Simulation summary

AM05 run on MgAuB4 [P6/mmm], 2 + 2 superlattice finished: density of states within about 0.4 eV of the Fermi level = 0.285 states/eV per atom
HSE06 run on CsCl-type ScPd finished: density of states within about 0.4 eV of the Fermi level = 0.446 states/eV per atom
HSE12 run on CoPdSi₂ [#31], superlattice with 2/2 periodicity finished: density of states within about 0.4 eV of the Fermi level = 0.157 states/eV per atom
PBEsol run on Z-phase NbCrN finished: density of states within about 0.4 eV of the Fermi level = 0.392 states/eV per atom
PBEsol run on Zr₄NiCo [#97] finished: density of states within about 0.4 eV of the Fermi level = 1.175 states/eV per atom
SOGGA run on Ge₂AsP [#39], superlattice with 2/2 periodicity finished: density of states within about 0.4 eV of the Fermi level = 0.261 states/eV per atom
r2SCAN run on GdAl2 [P6/mmm] finished: density of states within about 0.4 eV of the Fermi level = 0.416 states/eV per atom, spin polarisation near the Fermi level = -20.12 %, largest spin moment on one atom = 6.883 μB
SCAN+rVV10 run on AuF₂ [#71] finished: density of states within about 0.4 eV of the Fermi level = 0.302 states/eV per atom
PBEsol+SOC run on TaNbMn₂Ni₄ [#123], superlattice with 1/1 periodicity finished: density of states within about 0.4 eV of the Fermi level = 0.821 states/eV per atom, largest spin moment on one atom = 2.317 μB, largest orbital moment on one atom, in size = 0.024 μB
PBEsol run on Ti2ZnCdMg4 [P4/mmm], 2 + 2 superlattice finished: density of states within about 0.4 eV of the Fermi level = 0.874 states/eV per atom
HSE06 run on In₈TeSeS₂ [#25], superlattice with 2/2 periodicity (remark: doubtful) finished: density of states within about 0.4 eV of the Fermi level = 0.216 states/eV per atom
r2SCAN+D3(BJ)-ATM run on ZrNbMo₂SiGe [#6], superlattice with 1/1 periodicity finished: density of states within about 0.4 eV of the Fermi level = 0.567 states/eV per atom
PBEsol run on CrIr₃ [#221] finished: density of states within about 0.4 eV of the Fermi level = 0.757 states/eV per atom, spin polarisation near the Fermi level = 35.80 %, largest spin moment on one atom = 1.566 μB, magnetocrystalline anisotropy (positive for an easy axis) = 0.000 meV/atom, magnetocrystalline anisotropy per volume (positive for an easy axis) = 0.000 MJ/m³, orbital moment of the most magnetic element = 0.046 μB
HSE06 run on Sc₆Ru₄FeCo [#123], superlattice with 1/1 periodicity (remark: doubtful) finished: density of states within about 0.4 eV of the Fermi level = 0.367 states/eV per atom
PBEsol run on NaLiTiCrSe₄ [#3], superlattice with 2/2 periodicity (remark: doubtful) finished: density of states within about 0.4 eV of the Fermi level = 0.452 states/eV per atom
HSE06 run on Hf2Zr2RuRh3 [Cm], 2 + 2 superlattice finished: density of states within about 0.4 eV of the Fermi level = 0.326 states/eV per atom
r2SCAN-L run on Ti₂Ni₃CuGa₂ [#156] finished: density of states within about 0.4 eV of the Fermi level = 0.581 states/eV per atom
TM run on Cu₂GeS₃ [#44] finished: density of states within about 0.4 eV of the Fermi level = 0.125 states/eV per atom
r2SCAN+rVV10 run on D0a Cu₃Al finished: density of states within about 0.4 eV of the Fermi level = 0.291 states/eV per atom
LDA run on PdAu [#227], superlattice with 2/2 periodicity finished: density of states within about 0.4 eV of the Fermi level = 0.753 states/eV per atom
MS-B86bl run on A15 Nb₃Sb finished: density of states within about 0.4 eV of the Fermi level = 0.712 states/eV per atom
HSE06 run on hcp Pd finished: density of states within about 0.4 eV of the Fermi level = 1.347 states/eV per atom
OFR2 run on MgTaPtAu [#99], superlattice with 1/1 periodicity finished: density of states within about 0.4 eV of the Fermi level = 0.533 states/eV per atom
r2SCAN run on TiNbCoNiCu₂ [#156], superlattice with 1/1 periodicity finished: density of states within about 0.4 eV of the Fermi level = 0.792 states/eV per atom
TPSS run on ZrVCN [#51] finished: density of states within about 0.4 eV of the Fermi level = 0.518 states/eV per atom
SCAN run on NbNi [#123] finished: density of states within about 0.4 eV of the Fermi level = 0.863 states/eV per atom
OFR2 run on HfZrCu₂Ga₂ [#187], superlattice with 2/2 periodicity finished: density of states within about 0.4 eV of the Fermi level = 0.650 states/eV per atom
r2SCAN run on NiAs-type SnCu finished: density of states within about 0.4 eV of the Fermi level = 0.308 states/eV per atom
PBEsol run on MoWPt₄Co₂ [#12], superlattice with 2/2 periodicity finished: density of states within about 0.4 eV of the Fermi level = 0.967 states/eV per atom, spin polarisation near the Fermi level = -15.09 %, largest spin moment on one atom = 0.745 μB
r2SCAN run on Co2ZrGe2 [I4/mmm] finished: density of states within about 0.4 eV of the Fermi level = 0.612 states/eV per atom
MS2 run on cubic NbC finished: density of states within about 0.4 eV of the Fermi level = 0.351 states/eV per atom
PBEsol run on Ba₂Ag₄Zn₂SiGe [#25], superlattice with 1/1 periodicity finished: density of states within about 0.4 eV of the Fermi level = 0.361 states/eV per atom